Simulation summary

[DFT (r2SCAN)] Pt₃MnO₈, Sb atom occupying a Pt lattice site (Sb_Pt) in a sheet, 1 out of 9: net spin magnetization integrated over the cell = 10 μB, maximum spin magnetic moment on a single atom = 3.188 μB